Computed values

Compound & Symmetry & System & Functional & Remark & Result \\
\hline
orthorhombic AuCoTi2Ge2 & #31 & Zn incorporated on the Au sublattice, site fraction 1/4 & PBEsol & - & calculated gap between filled and empty levels 0.000 eV \\
orthorhombic Ir2Se3 & #60 & Co incorporated on the Ir sublattice, x_Co = 6.25% & PBE & - & calculated gap between filled and empty levels 0.061 eV \\
monoclinic TiSrGeO5 & #14 & Ga incorporated on the Ge sublattice, site fraction 1/4 & PBEsol & - & calculated gap between filled and empty levels 0.000 eV \\
trigonal ordered In0.25Ga0.75Te & #156 & Cl incorporated on the Te sublattice (site 2 of 4), x_Cl = 6.25% & PBE+D3(BJ) & doubtful: the moment doesn't fit the electron count, so bands are partly filled on this k-mesh & calculated gap between filled and empty levels 0.000 eV \\
monoclinic Al2GaInO6 & #8 & Zn incorporated on the Al sublattice (site 2 of 2), site fraction 1/6 & PBEsol & - & calculated gap between filled and empty levels 0.000 eV \\
trigonal Al2InSb3 & #156 & neutral Sb vacancy (site 4 of 6), simulation box of 36 atoms & AM05 & - & calculated gap between filled and empty levels 0.000 eV \\
triclinic BiSbSeTe2 & #1 & neutral Sb on the Bi site (next to 4 Se and 2 Te), simulation box of 30 atoms & PBE & - & calculated gap between filled and empty levels 0.116 eV \\
trigonal HgCd2S2Te & #156 & - & PBE & - & calculated gap between filled and empty levels 0.000 eV \\
trigonal ordered Ga0.5Al0.5N & #156 & neutral N on the Al site, simulation box of 36 atoms & HSE06@PBE & doubtful & calculated gap between filled and empty levels 2.114 eV \\
trigonal Hg3STe2 & #156 & - & HSE06 & - & calculated gap between filled and empty levels 0.000 eV \\
Hf2TiS3Se3 & P3m1 & As substituting for S (site 3 of 3), 1 in 12 & PBEsol & - & calculated gap between filled and empty levels 0.000 eV \\
In3AsSb2 & I-4m2 & neutral In vacancy (next to 4 Sb), 30-atom cell & BLYP & - & calculated gap between filled and empty levels 0.000 eV \\
monoclinic SnC3O8 & #5 & Al incorporated on the C sublattice (site 1 of 2), site fraction 1/6 & HSE06@PBE & - & calculated gap between filled and empty levels 1.309 eV; net spin moment of the cell 1 μB; largest spin moment on one atom 0.241 μB \\
rhombohedral HgLiP & #160 & neutral P vacancy, biaxial ε∥ = +3% on (111), 24 atoms/cell & PBE & - & calculated gap between filled and empty levels 0.000 eV \\
monoclinic Na9Sb2P & #12 & Ge incorporated on the Sb sublattice, site fraction 1/4 & HSE06 & - & calculated gap between filled and empty levels 0.000 eV; largest spin moment on one atom 0.246 μB \\
orthorhombic PbCa2O4 & #55 & neutral Pb vacancy, simulation box of 28 atoms & HSE06 & - & calculated gap between filled and empty levels 0.980 eV; net spin moment of the cell 4 μB; largest spin moment on one atom 0.723 μB \\
triclinic ordered Sn0.125Si0.375Ge0.5 & #1 & - & LDA & - & calculated gap between filled and empty levels 0.137 eV \\
GaAlSb2 & R3m & Ge substituting for Sb (next to 3 Al and 1 Ga), 1 in 14 & PBE & - & calculated gap between filled and empty levels 0.000 eV \\
rhombohedral ordered Si0.5Ge0.5 & #160 & neutral Ge vacancy (next to 4 Si), simulation box of 32 atoms & PBEsol & - & calculated gap between filled and empty levels 0.000 eV \\
GeSc2Te4 & I-4m2 & Ga substituting for Ge, 1 in 5 & LDA & - & calculated gap between filled and empty levels 0.000 eV \\
monoclinic In3PAsSb & #8 & S incorporated on the Sb sublattice, x_S = 25% & LDA & - & calculated gap between filled and empty levels 0.000 eV \\
monoclinic Ga4In3As3Sb4 & #8 & neutral In on the As site (next to 4 Ga), simulation box of 42 atoms & PBE & - & calculated gap between filled and empty levels 0.000 eV \\
trigonal Zn2HgMgS4 & #156 & As incorporated on the S sublattice (next to 3 Hg and 1 Zn), site fraction 1/16 & HSE06 & - & calculated gap between filled and empty levels 0.000 eV \\
α-InCuSe2 & - & Al incorporated on the In sublattice, site fraction 1/8 & WC & - & calculated gap between filled and empty levels 0.000 eV \\
trigonal HgCdSTe & #156 & neutral Cd on the Te site, +0.8% biaxial strain in the (0001) plane of the ordered structure, 36-atom supercell & PBEsol & - & calculated gap between filled and empty levels 0.024 eV \\
trigonal Mo2S2SeTe & #156 & P incorporated on the Se sublattice, site fraction 1/4 & PBE+D3(BJ) & - & calculated gap between filled and empty levels 0.000 eV \\
tetragonal NiO & #131 & neutral O vacancy, simulation box of 32 atoms & r2SCAN+rVV10 & - & calculated gap between filled and empty levels 0.000 eV \\
CdCl2-type CdBr2 & R-3m & neutral Br interstitial, 36-atom cell & HSE06 & - & calculated gap between filled and empty levels 1.587 eV; net spin moment of the cell 1 μB; largest spin moment on one atom 0.412 μB \\
Ge5Si3 & Cm & - & rev-vdW-DF2 & - & calculated gap between filled and empty levels 0.000 eV \\
trigonal Al3In3As2Sb4 & #156 & neutral Al vacancy (site 2 of 3), simulation box of 48 atoms & PBEsol & - & calculated gap between filled and empty levels 0.000 eV \\
trigonal ordered In0.5Al0.5N & #156 & neutral Al vacancy (site 1 of 2), simulation box of 32 atoms & r2SCAN0 & - & calculated gap between filled and empty levels 1.494 eV; net spin moment of the cell 2.999 μB; largest spin moment on one atom 0.593 μB \\
monoclinic AlSc2YN4 & #10 & Si incorporated on the Al sublattice, site fraction 1/4 & LDA & - & calculated gap between filled and empty levels 0.000 eV \\